Within HSE, a neutral vanadium-on-Hf antisite defect (site 1 of 2) in Hf<sub>4</sub>VC<sub>5</sub> (I4/mmm) (50-site supercell, all Δμ = 0 relative to the elemental phases) (remark: doubtful: it includes the strain energy of another functional's geometry) is found to have a formation energy E<sub>f</sub> of 0.97 eV. Within PBEsol+DMFT, As on the Co site (6-fold site) in Hf<sub>4</sub>Co<sub>7</sub>Ge<sub>6</sub> (Im-3m) (sublattice concentration 1/14) is found to have a largest screened d-shell local moment in the paramagnetic phase of 0.252 μ_B and a largest instantaneous d-electron local moment of 1.440 μ_B.